r2SCAN meta-GGA run on NiScLaP2 (P6_3mc) finished: magnetic moment = 0.00 μB/atom
r2SCAN meta-GGA run on WFeB (Pnma) finished: magnetic moment = 0.00 μB/atom
HSE06 hybrid DFT run on MgKAs (P4/nmm) finished: magnetic moment = 0.00 μB/atom
r2SCAN meta-GGA run on PdTc3 (P6_3/mmc) finished: magnetic moment = 0.00 μB/atom